compound; symmetry; system; theory; on-site IFC along the stiffest principal axis (rest of the lattice fixed) [eV/Å²]; intermediate principal value of the onsite force-constant tensor Φ_ii (all other atoms clamped) [eV/Å²]; minimum principal value of the onsite force-constant tensor Φ_ii (all other atoms clamped) [eV/Å²]
wurtzite AlN; P63mc; Y on Al's site next to interstitial N, charge -1, Cs symmetry, atom: the defect's N, with 1 N, 2 Al and 1 Y as neighbours; r2SCAN; 45.0; 17.1; 12.7
beta-Ga2O3; C2/m; Be on Ga's site next to interstitial Li, charge 0, at a 4-fold site of Ga, Cs symmetry, atom: the defect's Li, with 4 O, 1 Ga and 1 Be as neighbours; r2SCAN; 15.9; 5.27; 3.09